DFT results

monoclinic Nd₂Cd₅S₈ (neodymium cadmium sulfide) (space group P2/m, No. 10) by r²SCAN (remark: 4f moments left out) → net moment 0.0 μB per atom
orthorhombic molybdenum tetrafluoride (MoF₄) (space group Fdd2, No. 43) by r2SCAN+U → net moment 0.0 μB per atom
orthorhombic SnVF₈ (tin vanadium fluoride) (space group Pmna, No. 53) by r2SCAN+U+rVV10 → net moment 0.0 μB per atom
orthorhombic HfTi₂TaN₄ (hafnium titanium tantalum nitride) (space group Cmcm, No. 63) by r²SCAN → net moment 0.0 μB per atom
monoclinic TiTeSe₂O₈ (space group C2/c, No. 15) by r2SCAN+rVV10 → net moment 0.0 μB per atom
tetragonal Pt-Au compound PtAu₄ (space group I4/m, No. 87) by r²SCAN → net moment 0.0 μB per atom
hexagonal CuPS (space group P6₁, No. 169) by r2SCAN+rVV10 → net moment 0.0 μB per atom
orthorhombic Cs₃YBiSb (cesium yttrium bismuth antimonide) (space group Pbcm, No. 57) by r²SCAN → net moment 0.0 μB per atom
monoclinic KCuTe₂Se₂ (space group P2₁, No. 4) by r²SCAN → net moment 0.0 μB per atom
orthorhombic Sc₅Si₉ (scandium silicide) (space group Amm2, No. 38) by GGA-PBEsol → net moment 0.0 μB per atom
orthorhombic ZnSnSe₃ (zinc tin selenide) (space group P222₁, No. 17) by r2SCAN+rVV10 → net moment 0.0 μB per atom
PtTi4N3 (space group P63/mmc) by r²SCAN → net moment 0.0 μB per atom
orthorhombic YBiTeO₆ (space group P2₁2₁2₁, No. 19) by r²SCAN → net moment 0.0 μB per atom
orthorhombic Be₂MoO₄ (beryllium molybdenum oxide) (space group Pnma, No. 62) by r²SCAN → net moment 0.0 μB per atom
orthorhombic NaSiB₆ (space group Cmcm, No. 63) by r2SCAN+rVV10 → net moment 0.0 μB per atom
rhombohedral In₂Pb₂Bi₂Te (indium lead bismuth telluride) (space group R3̄m, No. 166) by r²SCAN → net moment 0.0 μB per atom
tetragonal Lu₂CN (space group P4/mmm, No. 123) by r²SCAN → net moment 0.0 μB per atom
Y9Sn4Se10 (space group C2/m) by r²SCAN → net moment 0.0 μB per atom
monoclinic W₂SiTeSe₅ (space group P2, No. 3) by r2SCAN+rVV10 → net moment 0.0 μB per atom
tetragonal Sr-Au-Sn compound SrAu₂Sn₂ (space group I4/mmm, No. 139) by r²SCAN → net moment 0.0 μB per atom
monoclinic gold monosulfide (AuS) (space group P2₁/c, No. 14) by r2SCAN+rVV10 → net moment 0.0 μB per atom
BeAu2SiSe4 (space group I-4) by r²SCAN → net moment 0.0 μB per atom
hexagonal Ti₃Ru₃As₂P (space group P6̄2m, No. 189) by r2SCAN+rVV10 → net moment 0.0 μB per atom
Cs2Ni2(SeO4)3 (space group P213) by r2SCAN+U → net moment 0.0 μB per atom
monoclinic KCaCdAlS₄ (space group Pc, No. 7) by r²SCAN → net moment 0.0 μB per atom
PtSn4 (space group Ccce) by r²SCAN → net moment 0.0 μB per atom
tetragonal Pt₂TaO₆ (platinum tantalum oxide) (space group P4₂/mnm, No. 136) by r²SCAN → net moment 0.1 μB per atom
cubic Ti-Ta-Ru compound TiTaRu₂ (space group Fm3̄m, No. 225) by GGA-PBEsol → net moment 0.0 μB per atom
orthorhombic Zn₂Be₃Si₅N₁₀ (space group I2₁2₁2₁, No. 24) by r²SCAN → net moment 0.0 μB per atom
monoclinic V₂OF₉ (space group Cm, No. 8) by r2SCAN+U+rVV10 → net moment 0.0 μB per atom
trigonal NaAg₃Ti₂Se₆ (sodium silver titanium selenide) (space group P31m, No. 157) by r2SCAN+rVV10 → net moment 0.0 μB per atom
monoclinic BaSrMg₃F₁₀ (barium strontium magnesium fluoride) (space group P2₁/c, No. 14) by r²SCAN → net moment 0.0 μB per atom